Computed values

Within B3LYP-D4/C-PCM, the first transition state in the aqueous oxidation of the Ge-Ge bond of Ge(OGeH3)3-GeH3 (a cluster model of germanium under its native oxide) by HO2⁻ (3 further explicit waters, etchant at 1 mol/L, multistep oxidation; at this point: Ge-O forms) is found to have a r(Ge–Ge_leaving) of 2.422 Å, an imaginary frequency magnitude of 47 cm-1, a length of the partially formed Ge-O bond of 2.645 Å and an angle between the incoming and leaving groups at the reaction center of 75 degrees.

Within B3LYP-D4/C-PCM, the first intermediate in the aqueous cleavage of the Ge-Ge bond of Ge(GeH3)(OH)F-GeH3 (a cluster model of germanium) by OH⁻ (3 further explicit waters, etchant at 1 mol/L, associative path; at this point: adduct) is found to have a r(Ge–Ge_leaving) of 2.438 Å.

Within B3LYP-D4/C-PCM, the transition state in the aqueous cleavage of the Ge-Ge bond of Ge(GeH3)(OH)2-GeH3 (a cluster model of germanium) by water (no further explicit waters, etchant at 1 mol/L, direct path with no adduct; at this point: Ge-O forms, Ge-Ge breaks and H transfer) is found to have a r(Ge–Ge_leaving) of 3.277 Å, an imaginary frequency magnitude of 144 cm-1, a length of the partially formed Ge-O bond of 2.001 Å and an angle between the incoming and leaving groups at the reaction center of 72 degrees.

Within B3LYP-D4/C-PCM, the second transition state in the aqueous cleavage of the Ge-Ge bond of Ge(OH)-Ge at a corner of a ten-atom cage cut from germanium and capped with H, as on a (111) face (a cluster model of germanium) by F⁻ (3 further explicit waters, etchant at 1 mol/L, direct path with no adduct; at this point: H transfer) is found to have a r(Ge–Ge_leaving) of 4.099 Å and an imaginary frequency magnitude of 1417 cm-1.

the first intermediate in the aqueous oxidation of the Ge-Ge bond of Ge(OH)F2-GeH3 (a cluster model of germanium) by peracetic acid (3 further explicit waters, etchant at 1 mol/L, multistep oxidation; at this point: with the bond broken and nothing in its place) was studied in B3LYP-D4/C-PCM, where its r(Ge–Ge_leaving) equals 6.819 Å.

Within B3LYP-D4/C-PCM, the first intermediate in the aqueous cleavage of the Ge-Ge bond of Ge(OH)3-GeH3 (a cluster model of germanium) by F⁻ with NH4⁺ (3 further explicit waters, etchant at 1 mol/L, its parts already together, associative path; at this point: adduct) is found to have a r(Ge–Ge_leaving) of 2.436 Å, a new Ge–F bond length of 2.001 Å and a ∠(new ligand–central atom–leaving group) of 87 degrees.

Within B3LYP-D4/C-PCM, the transition state in the aqueous oxidation of the Ge-Ge bond of GeH(GeH3)2-GeH3 (a cluster model of germanium) by H2O2 (3 further explicit waters, etchant at 1 mol/L, one-step oxidation; at this point: 2 Ge-O bonds form, Ge-Ge breaks and O-O breaks) is found to have a r(Ge–Ge_leaving) of 2.543 Å, an imaginary frequency magnitude of 504 cm-1, a length of the partially formed Ge-O bond of 2.399 Å and an angle between the incoming and leaving groups at the reaction center of 56 degrees.

Within B3LYP-D4/C-PCM, the transition state in the aqueous cleavage of the Ge-Ge bond of Ge(GeH3)3-GeH3 (a cluster model of germanium) by HF2⁻ with NH4⁺ (3 further explicit waters, etchant at 1 mol/L, its parts already together, direct path with no adduct; at this point: Ge-F forms, Ge-Ge breaks and H transfer) is found to have a r(Ge–Ge_leaving) of 3.149 Å, an imaginary frequency magnitude of 63 cm-1, a length of the partially formed Ge-F bond of 1.959 Å and an angle between the incoming and leaving groups at the reaction center of 176 degrees.